Simulation summary

clean β-Si3N4(0001) surface, F atom (in F4Mo; bonded to Mo; F-Mo 1.82 Å) of reacted MoF6 (split into F3Mo (on N) and 3 × F (on Si)), θ = 0.67 nm⁻²
functional: r²SCAN+rVV10
remark: the surface is metastable, as it has a lower form; other products may be lower
height above the topmost non-hydrogen atom of the adsorbate-free surface: 3.7 angstrom

bare wurtzite ZnO(10-10), F atom (in F5Mo; bonded to Mo, and to Zn of the surface; F-Mo 2.01 Å, F-surface Zn 1.94 Å) of reacted MoF6 (split into F5MoO (with O from the slab, on Zn) and F (on Zn)), coverage 0.75 per nm²
functional: r²SCAN+rVV10
remark: other products may be lower
height above the topmost non-hydrogen atom of the adsorbate-free surface: 1.8 angstrom

amorphous HfO2 with a surface OH density of 6.7 nm⁻², Cl atom (bonded to Nb; Cl-Nb 2.32 Å; one of 3 alike) of intact adsorbed NbCl5, θ = 0.84 nm⁻²
functional: r²SCAN+rVV10
remark: one small patch, and a learned potential made the glass; a bond of the surface opens
height above the topmost non-hydrogen atom of the adsorbate-free surface: 3.9 angstrom

fluorine-passivated Si(100)-2×1 surface with a single F on every dimer atom, N atom (in C8H24N4Ta; bonded to 2 C and Ta; N-C 1.44 to 1.45 Å, N-Ta 2.04 Å; one of 2 alike) of reacted Ta(NMe2)5 (split into C8H24FN4Ta (with F from the slab, with no bond to the surface) and C2H6N (on Si)), θ = 0.85 nm⁻²
functional: r²SCAN+rVV10
remark: other products may be lower
height above the topmost non-hydrogen atom of the adsorbate-free surface: 3.1 angstrom